Calculated properties

Within r²SCAN, Hf2SbO2 [I4/mmm] is found to have a bulk modulus of 167 GPa. Pd$_6$SnBi$_2$ [I4mm] was studied in r2SCAN+rVV10, where its bulk modulus equals 110 GPa. Within r2SCAN+rVV10, InMo$_3$Se$_3$ [P6$_3$/m] is found to have a bulk modulus of 45 GPa. YCu$_3$O$_4$ [Pm-3n] was studied in r²SCAN, where its bulk modulus equals 178 GPa.